Computed values

Task: estimate the DFT (r2SCAN) result for an In atom (bonded to 6 O; 3.93 Å from the defect) at an O vacancy holding one H (charge -1; as H on metal; the missing O was bonded to 2 In and 2 Zn; nearest metals Zn at 1.9 Å, In at 2.2 Å, In at 2.3 Å, Zn at 2.3 Å and Zn at 3.0 Å) in amorphous In-Ga-Zn oxide (In:Ga:Zn = 3:1:1) (remark: not checked against measurements; a learned potential made the glass; it may ionize in a larger cell; metals trap two of the electrons, and in HSE06 such forms are almost never as stable as charge +1; without the cell's charged background, about 0.2 eV higher per unit of positive charge; with the core hole its sign may differ).
Answer: initial-state ΔBE(In 1s) vs. the In mean in the defect-free film -0.09 eV and initial-state ΔBE(In 1s) vs. the same atom without the defect 0.00 eV

Q: What does PBEsol on r2SCAN geometries give for Zn migration by the vacancy mechanism in RuSi in Pm-3m (on Si's site, paired with a vacancy of Si, rich limits set by the pure elements or spontaneous vacancies, ignoring other compounds) (remark: the same calculation in r2SCAN missed its lab check; may not be converged with the cell's size; diffusion in real samples may be far faster)?
A: The Ea for diffusion, equilibrium cv, Ru-rich is 2.21 eV and the Ea for diffusion, equilibrium cv, Si-rich is 3.13 eV.

Q: What does HSE06 on r2SCAN geometries give for a Ga atom (bonded to 5 O; 3.79 Å from the defect) at an O vacancy with one H 2.3 Å away (charge -1; as H on metal; the missing O was bonded to 2 In and 1 Zn; the metals nearest to the vacant site are In at 1.6 Å, In at 1.8 Å, Zn at 2.3 Å, Zn at 2.8 Å and Zn at 3.3 Å) in amorphous indium gallium zinc oxide with an atomic ratio of In:Ga:Zn = 2:1:2 (remark: such values missed their lab check; a learned potential made the glass; metals trap two of the electrons, and in HSE06 such forms are almost never as stable as charge +1)?
A: The gallium-71 quadrupolar coupling C_Q is -19.5 MHz.

Task: estimate the RPBE//r2SCAN+rVV10 result for the etch step (*Ge)SiBr3 + Br(g) → *Ge• + SiBr4(g) (Br• breaking the last Si-Ge back bond, from the Si side) on Ge(111):H with one H per top Ge (A = 1.25 nm² per surface cell) (remark: r2SCAN+rVV10 missed its lab check on barriers; a barrierless path may exist; its electronic state is in doubt; semilocal DFT tends to lower or remove radicals' barriers).
Answer: reverse barrier height referenced to the adsorbed products 1.74 eV and overall activation barrier including product desorption (maximum energy increase from any state to a subsequent one) 0.24 eV

Task: estimate the DFT (PBEsol) result for B interface diffusion at the Rh(111) ∥ α-quartz SiO2(0001) CSL interface (O-terminated) (near-coincidence 13:4 cell, rotated through 13.9°, SiO2 layer under -1.5% and -1.5% in-plane strain) (remark: the same calculation in r2SCAN missed its lab check; an idealized interface; metastable, as the host can rebuild around the defect; some host atoms leave their sites in the lowest form).
Answer: relative energy of interstitial B, referenced to the most stable B state there 1.13 eV

Q: What does TASK on r2SCAN geometries give for InN (P63mc) with O on 2.78% of the N sites (8.9×10²⁰ cm⁻³) (periodic array of neutral dopants, at the undoped r2SCAN lattice, no spin-orbit coupling) (remark: not checked against measurements)?
A: The EF − EC (rigid-band approximation, undoped host at the same electron concentration) is 1.530 eV and the N(EF) of the undoped host with rigid bands filled to the same electron concentration is 1.5e+21 per eV per cm³.

Q: What does DFT (r2SCAN) give for the (211) surface of Rh in Fm-3m (15.5 Å slab, relaxed in the 1×1 cell, cut between atomic planes 0.78 Å apart, for the Rh atom 1.37 Å below the outermost atom) (remark: r2SCAN probably overstates the clean faces' magnetism)?
A: The out-of-plane displacement Δz from the bulk site (positive outward) is 0.04 Å, the lateral atomic relaxation from the bulk-truncated position is 0.01 Å, the Bader charge is -0.03 e and the d_min(Rh-Rh) is 2.636 Å.

Q: What does ωB97X-D3(BJ) give for the homogeneous gas-phase protolytic reaction between TaH2(CH3)Cl2 and H2 producing TaH3Cl2 and CH4?
A: The length of the newly formed Ta–H bond in the first product is 1.73 Å, the BO_Mayer(Ta–H) of the new bond in product 1 is 0.95, the Hirshfeld atomic charge of tantalum in product 1 is 0.52 e, the r(H–C) for the bond formed in the second product is 1.10 Å and the Mayer bond order of the second product's new hydrogen–carbon bond is 1.00.

Task: estimate the DFT (r2SCAN) result for an O atom (bonded to 1 In and 3 Zn at 2.01 to 2.21 Å) in amorphous In-Zn oxide (In:Zn = 1:2) (defect-free, quenched sample 7) (remark: such values missed their lab check; a learned potential made the glass).
Answer: ¹⁷O quadrupolar coupling constant C_Q 3.24 MHz and asymmetry ηQ of the quadrupole coupling tensor 0.55

Q: What does HSE06 on r2SCAN geometries give for an O atom (bonded to 2 In and 1 Ga; 3.46 Å from the defect) at an O vacancy holding two H (charge 0; as one H on metal and a hydroxyl; the missing O was bonded to 2 In and 1 Ga; nearest metals Ga at 1.9 Å, In at 2.3 Å, In at 2.5 Å, Zn at 3.2 Å and Zn at 3.8 Å) in amorphous indium gallium zinc oxide with an atomic ratio of In:Ga:Zn = 5:1:6 (remark: such values missed their lab check; a learned potential made the glass; it may ionize in a larger cell)?
A: The ¹⁷O quadrupolar coupling constant C_Q is 6.07 MHz.

Q: What does TASK give for a V_O defect in the vicinity of the interface between Al2O3 and the In-terminated (001) surface of InP (0.1 Å into the amorphous Al2O3 from interface 1, the upper cation-terminated (001) face of InP against Al2O3, at a site bonded to 1 Al + 2 In) (remark: one site in one model; shallow levels aren't counted; includes a wider rearrangement of the stack; a charge may be bound only by the small cell; a lower structure may be missing)?
A: The q(EF = E_VBM), InP is 2 e and the stable charge q at the InP conduction-band edge Fermi level position is -1 e.

Q: What does hybrid DFT (HSE06) give for a Si dangling bond with three C back-bonds where P replaces the Si, near an Al2O3/4H-SiC(0001) interface (in the 4H-SiC, 0.9 Å away from interface 1 with Al2O3, Si face (0001)) (remark: one site in one model)?
A: The spin-only total magnetic moment of the supercell, charge state -1 is 1 μB, the d(P–C), shortest bond of the P atom, q = -1 is 1.870 Å, the IAO charge on the phosphorus atom (q = -1) is 0.41 e and the maximum on-site spin moment from Hirshfeld partitioning, on P, charge state -1 is 0.31 μB.